Simulation summary

GeSiN2O (space group No. 8), under uniaxial strain of -1.2% in the [001] direction by RPBE → computed Eg 3.78 eV